a-InGaZnO4 cooled at a rate of 270 × 10¹² K/s, O atom (bonded to 1 In, 2 Ga and 1 Zn; 3.00 Å from the defect) at interstitial H (charge -1; as H on metal; nearest metals Ga at 1.6 Å, Zn at 3.0 Å, In at 3.0 Å, Zn at 3.1 Å and Ga at 3.2 Å)
functional: DFT (r2SCAN)
remark: such values missed their lab check; a learned potential made the glass; usually not the lowest form at this charge; includes a lasting rearrangement of the glass
C_Q(¹⁷O): -2.44 MHz
ηQ: 0.85

fluorite-type AuGa2
functional: DFT (r2SCAN)
remark: not checked against measurements
PDOS_Au-s(EF)/ΣPDOS(EF): 2 %
Au p-state weight in the summed PDOS at EF: 5 %
Au d contribution to the projected density of states at the Fermi level: 10 %
PDOS_Ga-s(EF)/ΣPDOS(EF): 18 %
Ga p-state weight in the summed PDOS at EF: 64 %
Ga d contribution to the projected density of states at the Fermi level: 1 %

GaAs, B_Ga, neutral, 1e20 defects/cm³
functional: HSE06 (partly with r²SCAN force constants) + T-matrix and Boltzmann transport
remark: the same calculation in r2SCAN missed its lab check
lattice thermal conductivity κL at room temperature for a boundary mean free path of 20 nm: 6.03 W/mK
lattice thermal conductivity κL at room temperature for a boundary mean free path of 100 nm: 12.4 W/mK
lattice thermal conductivity κL at room temperature for a boundary mean free path of 1000 nm: 22.8 W/mK

bare W(110), bis(ethylbenzene)molybdenum adsorbed on a full inhibitor layer of (dimethylamino)trimethylsilane (bound by SiMe3(NMe2) → SiC5H14N* + ½ H2; 2.0 per nm²), less one molecule per cell,, 1.48 nm² cell
functional: rev-vdW-DF2//r²SCAN+rVV10
remark: not checked against measurements; a structure isn't fully relaxed
energy change on adsorption of the intact molecule (negative if bound): -1.96 eV